We ran DD-PBE0 on HSE06 geometries on nitrogen substituting for oxygen next to nitrogen substituting for oxygen (NO–NO) in polar orthorhombic HfO2 (Pca2_1, No. 29) (charge +1, spin 1/2, on the O site with 3 Hf at a mean 2.10 Å and the O site with 3 Hf at a mean 2.10 Å, about C1 symmetry, nucleus: Hf with 6 O at 2.04 to 2.25 Å and 1 N at 2.35 Å, 3.2 Å from the atom with the most spin) (remark: the electron may be partly the host's own; the isotropic part lacks core polarization) and found that its isotropic ¹⁷⁷Hf hyperfine coupling a is 78.9 MHz and its axial ¹⁷⁷Hf hyperfine coupling b (A∥ = a + 2b) is 5.62 MHz.